First-principles data

Q: What does r2SCAN+D3(BJ) give for HfSn2PtTe8 [P2/m]?
A: The mean bond length between the Te site and its 3 nearest neighbours is 2.876 Å.

Task: estimate the HISS result for monoclinic Hf3Ta4N7 [C2/m, monoclinic].
Answer: volume 11.0 Å3/atom